Computed values

We ran DFT (r2SCAN) on the inner-shell 1s electrons of B atoms in chromium boride (Cr2B3) (Cmcm, #63) (reference: ZrB2, in space group 191) and found that its binding energy from the Fermi level is 187.68 eV, its binding energy shift is -0.22 eV, its initial state part of the shift is -0.01 eV and its screening part of the shift is -0.21 eV.

When the inner-shell 1s electrons of N atoms in Ga4As3N (P-43m, #215) (reference: TiN, in space group 225) is calculated with DFT (r2SCAN), the binding energy from the Fermi level is 396.84 eV, the binding energy shift is -0.33 eV, the initial state part of the shift is -0.05 eV and the screening part of the shift is -0.28 eV.